Computed values

a-HfO2 with a surface OH coverage of 6.7 per nm², tetrakis(dimethylamido)hafnium adsorbed on a full inhibitor layer of acetylacetone (enol) (bound by Hacac + OH* → C5H7O2* + H2O; 3.3 per nm²), less one molecule per cell,, supercell area of 1.19 nm² | rev-vdW-DF2//r2SCAN+rVV10 (remark: not checked against measurements; one patch of a glass that a learned potential made) | adsorption energy for molecular (undissociated) adsorption, negative if favourable -0.62 eV
methylated amorphous SiO2 (a model of SiOCH), with 2.8 Si-CH3 and 1.4 OH per nm², carrying the product of O-H* + Ru(EtCp)2 → O-Ru(EtCp)* + EtCpH, H2 adsorbed, supercell area of 1.45 nm² | optB88-vdW//r2SCAN+rVV10 (remark: not checked against measurements; one patch of a glass that a learned potential made; the precursor's own reaction is doubtful; the slab may have a lower form) | adsorption energy for molecular (undissociated) adsorption, negative if favourable -0.41 eV
bare copper(111), MoCl5 adsorbed on a full inhibitor layer of butylphosphonic acid (bound by BuPO3H2 → PC4H10O3* + ½ H2; 5.4 per nm²), supercell area of 1.48 nm² | r2SCAN+rVV10 (remark: not checked against measurements; the adsorbed precursor is ionized, so this holds only at about one per cell) | adsorption energy for molecular (undissociated) adsorption, negative if favourable -1.04 eV
native cobalt oxide, modelled as wurtzite CoO(0001) with 5.7 bridging OH/nm², H2O adsorbed on a full inhibitor layer of acetylacetone (enol) (bound by Hacac + OH* → C5H7O2* + H2O; 2.8 per nm²), supercell area of 1.40 nm² | optB88-vdW//r2SCAN+rVV10 (remark: r2SCAN+rVV10 missed its lab check on layers' densities and losses; includes a rearrangement of the surface; this method nearly closes the oxide's gap) | adsorption energy for molecular (undissociated) adsorption, negative if favourable -1.10 eV
hydroxylated monoclinic ZrO2(-111), with 4.5 bridging OH per nm², HfCl4 adsorbed on a full inhibitor layer of aniline (bound by aniline + OH* → C6H6N* + H2O; 2.3 per nm²), 1.33 nm² cell | rev-vdW-DF2//r2SCAN+rVV10 (remark: not checked against measurements; includes a rearrangement of the surface) | adsorption energy for molecular (undissociated) adsorption, negative if favourable -1.23 eV
bare W(110), bis(tert-butylimido)bis(dimethylamido)molybdenum adsorbed on a full inhibitor layer of ethanol (bound by EtOH → C2H5O* + ½ H2; 6.7 per nm²), less one molecule per cell,, 1.48 nm² cell | optB88-vdW//r2SCAN+rVV10 (remark: not checked against measurements; the reference layer relaxed to a lower form) | adsorption energy for molecular (undissociated) adsorption, negative if favourable -1.05 eV
a-Si3N4 with an areal density of 4.3 per nm² for NH2 and 4.3 per nm² for NH, tricarbonyl(trimethylenemethane)ruthenium adsorbed on a full inhibitor layer of butanal (bound by butanal → C4H8O*; 0.9 per nm²), supercell area of 1.16 nm² | rev-vdW-DF2//r2SCAN+rVV10 (remark: not checked against measurements; one patch of a glass that a learned potential made; the slab has a lower form) | adsorption energy for molecular (undissociated) adsorption, negative if favourable -0.63 eV
amorphous Al2O3 with 7.2 OH per nm², PH3 adsorbed, 1.11 nm² cell | optB88-vdW//r2SCAN+rVV10 (remark: not checked against measurements; includes a surface proton's move; one patch of a glass that a learned potential made; the slab has a lower form) | adsorption energy for molecular (undissociated) adsorption, negative if favourable -0.51 eV
bare TiN(100), HfCl4 adsorbed on a full inhibitor layer of butylphosphonic acid (bound by BuPO3H2 → PC4H10O3* + ½ H2; 5.6 per nm²), less one molecule per cell,, 1.78 nm² cell | r2SCAN+rVV10 (remark: not checked against measurements) | adsorption energy for molecular (undissociated) adsorption, negative if favourable -0.49 eV
bare molybdenum(110), H2O adsorbed on a full inhibitor layer of 3-hexyne (bound by hexyne → C6H9* + ½ H2; 3.3 per nm²), supercell area of 1.54 nm² | r2SCAN+rVV10 (remark: this method missed its lab check on layers' densities and losses) | adsorption energy for molecular (undissociated) adsorption, negative if favourable -0.52 eV
amorphous WO3 with an OH density of 4.1 nm⁻², as a model of native W oxide, HfCl4 adsorbed on a full inhibitor layer of bis(dimethylamino)dimethylsilane (bound by SiMe2(NMe2)2 + 2 H* → SiC4H13N* + C2H7N; 2.0 per nm²), supercell area of 1.46 nm² | rev-vdW-DF2//r2SCAN+rVV10 (remark: not checked against measurements; one patch of a glass that a learned potential made; other bonds change too) | adsorption energy for molecular (undissociated) adsorption, negative if favourable -1.09 eV
a-TiO2 with a surface OH coverage of 4.1 per nm², MoO2Cl2 adsorbed on a full inhibitor layer of bis(dimethylamino)dimethylsilane (bound by SiMe2(NMe2)2 + H* → SiC4H12N* + C2H7N; 2.0 per nm²), less one molecule per cell,, supercell area of 1.46 nm² | rev-vdW-DF2//r2SCAN+rVV10 (remark: not checked against measurements; one patch of a glass that a learned potential made) | adsorption energy for molecular (undissociated) adsorption, negative if favourable -0.83 eV
bare Ru(0001), tetraisopropoxohafnium adsorbed on a full inhibitor layer of (dimethylamino)trimethylsilane (bound by SiMe3(NMe2) → SiC5H14N* + ½ H2; 1.9 per nm²), less one molecule per cell,, 1.57 nm² cell | r2SCAN+rVV10 (remark: not checked against measurements) | adsorption energy for molecular (undissociated) adsorption, negative if favourable -2.28 eV
a-Ta2O5 with a surface OH coverage of 4.7 per nm², tris(acetylacetonato)ruthenium adsorbed, supercell area of 1.27 nm² | r2SCAN+rVV10 (remark: not checked against measurements; crowded by its periodic images; one patch of a glass that a learned potential made; the slab has a lower form) | adsorption energy for molecular (undissociated) adsorption, negative if favourable -1.92 eV
AlN(0001) with θ(NH2) = 0.75 and θ(NH3) = 0.25 per top-layer Al atom, bis(acetylacetonato)dicarbonylruthenium adsorbed, supercell area of 1.00 nm² | HSE06-D3(BJ)//r2SCAN+rVV10 (remark: not checked against measurements; crowded by its periodic images; the polar slab has an unscreened field) | adsorption energy for molecular (undissociated) adsorption, negative if favourable -0.79 eV
Cu2O(100) slab with 5.6 bridge-bonded OH per nm² (native Cu oxide model), HfCl4 adsorbed on a full inhibitor layer of bis(dimethylamino)dimethylsilane (bound by SiMe2(NMe2)2 + H* → SiC4H12N* + C2H7N; 1.4 per nm²), supercell area of 1.43 nm² | r2SCAN+rVV10 (remark: not checked against measurements) | adsorption energy for molecular (undissociated) adsorption, negative if favourable -1.78 eV
bare cobalt(0001), MoCl5 adsorbed on a full inhibitor layer of (dimethylamino)trimethylsilane (bound by SiMe3(NMe2) → SiC5H14N* + ½ H2; 2.0 per nm²), less one molecule per cell,, supercell area of 1.47 nm² | optB88-vdW//r2SCAN+rVV10 (remark: not checked against measurements) | adsorption energy for molecular (undissociated) adsorption, negative if favourable -4.67 eV